Computed values

OH-covered m-HfO<sub>2</sub>(-111) (terminal hydroxyls: 2.3 nm⁻², bridging hydroxyls: 2.3 nm⁻²), MoO2Cl2 adsorbed on a full inhibitor layer of (dimethylamino)trimethylsilane (bound by SiMe3(NMe2) + H* → SiC3H9* + C2H7N; 3.1 per nm²), less one molecule per cell,, 1.31 nm² periodic slab model / transition-state theory on rev-vdW-DF2//r²SCAN+rVV10 (remark: not checked against measurements; the reference layer relaxed to a lower form; with estimated vibrations) / k<sub>B</sub> T² d ln k<sub>des</sub>/dT for molecular desorption at 400 °C: 1.40 eV / log10 of the first-order rate constant for molecular desorption in s⁻¹ at 250 °C: 3.5 / log10 of the first-order rate constant for molecular desorption in s⁻¹ at 400 °C: 6.6 / log10 of the first-order rate constant for molecular desorption in s⁻¹ at 550 °C: 8.5
W (110), bare, MoO2Br2 adsorbed on a full inhibitor layer of bis(dimethylamino)dimethylsilane (bound by SiMe2(NMe2)2 → SiC4H12N* + C2H6N*; 1.3 per nm²), less one molecule per cell,, 1.48 nm² periodic slab model / transition-state theory on optB88-vdW//r²SCAN+rVV10 (remark: not checked against measurements; with estimated vibrations) / k<sub>B</sub> T² d ln k<sub>des</sub>/dT for molecular desorption at 400 °C: 3.97 eV / log10 of the first-order rate constant for molecular desorption in s⁻¹ at 250 °C: -19.1 / log10 of the first-order rate constant for molecular desorption in s⁻¹ at 400 °C: -10.6 / log10 of the first-order rate constant for molecular desorption in s⁻¹ at 550 °C: -5.2
clean TiN(100), (cyclopentadienyl)indium adsorbed on a full inhibitor layer of aniline (bound by aniline → C6H6N* + ½ H2; 4.5 per nm²), less one molecule per cell,, 1.78 nm² periodic slab model / transition-state theory on rev-vdW-DF2//r²SCAN+rVV10 (remark: not checked against measurements; its electronic state is in doubt; with estimated vibrations) / k<sub>B</sub> T² d ln k<sub>des</sub>/dT for molecular desorption at 250 °C: 0.34 eV / log10 of the first-order rate constant for molecular desorption in s⁻¹ at 150 °C: 12.0 / log10 of the first-order rate constant for molecular desorption in s⁻¹ at 250 °C: 12.8
amorphous SiO2 with 4.1 OH per nm², (cyclopentadienyl)tris(dimethylamido)hafnium adsorbed on a full inhibitor layer of CF3COOH (bound by CF3COOH + OH* → C2O2F3* + H2O; 3.4 per nm²), less one molecule per cell,, 1.45 nm² cell / transition-state theory on HSE06-D3(BJ)//r²SCAN+rVV10 (remark: not checked against measurements; one patch of a glass that a learned potential made; the slab has a lower form; with estimated vibrations) / k<sub>B</sub> T² d ln k<sub>des</sub>/dT for molecular desorption at 250 °C: 0.66 eV / log10 of the first-order rate constant for molecular desorption in s⁻¹ at 150 °C: 11.2 / log10 of the first-order rate constant for molecular desorption in s⁻¹ at 250 °C: 12.7